Simulation summary

[DFT-HSE06] triclinic Sr2Se3 (P-1): compression modulus = 41 GPa
[SCAN] RhPd8 (I4/mmm): N(E) within ~0.2 eV of EF = 2.077 states/eV per atom
[rev-vdW-DF2] trigonal ScGe2SbTe5 (P3m1), at 2 gigapascals (remark: doubtful: the gap is so narrow that the bands may be inverted): electron band mass = 0.51 mₑ
[AM05] cubic CaSiO3 perovskite (Pm-3m), at 9 gigapascals: harmonic mean of the directional hole effective masses = 0.844 mₑ
[PET-OMat-S (machine-learned potential)] tetragonal AlAu5P (P4/mmm): volume = 18.0 Å^3/atom
[HISS] tetragonal RhPt5Al4 (P4/mmm) (remark: doubtful): N(E) within ~0.2 eV of EF = 0.394 states/eV per atom
[r2SCAN+SOC] tetragonal V2Ru (I4/mmm): N(E) within ~0.2 eV of EF = 0.700 states/eV per atom
[HSE06+D3] orthorhombic C8O4S2 (Pnnm), keeping the C8O4Se2 lattice (remark: doubtful: it relaxed to a cell whose proportions differ from the given one's by over 8%): calculated electronic band gap = 2.40 eV
[SevenNet-l3i5 (machine-learned potential)] SnGeP2 (I-42d) (remark: doubtful: it relaxed to a cell whose proportions differ from the given one's by over 8%): enthalpy of formation = 0.11 eV/atom
[DFT-r2SCAN] baddeleyite-type ScOF (remark: doubtful): harmonic mean of the directional hole effective masses = 1.663 mₑ
[r2SCAN+rVV10] HRhS2 (Pmn21), +0.8% biaxial strain in the (010) plane: volume = 15.8 Å^3/atom
[MACE-MPA-0 (machine-learned potential)] rhombohedral AcCd2BiO6 (R3), 40% unlike-species pairs, R3 ordering: E − E(R3 order, 71% unlike pairs) = 34.97 meV/atom
[rev-vdW-DF2] trigonal Sn5S7 (P-3m1), ε_biax = +1.6% in the (0001) plane, all other strains zero (remark: doubtful): energy relative to the unstrained structure = 4.069 meV/atom
[PET-MAD-S 1.6+D3(BJ) (machine-learned potential)] tetragonal SrLiTeF (P4/nmm): compression modulus = 45 GPa
[DFT-HSE06] orthorhombic YIn2Ga2Sb5 (Immm): calculated electronic band gap = 0.00 eV
[r2SCAN+D3(BJ)] C10H12Cl2AgN4O2 (P-1): volume = 10.3 Å^3/atom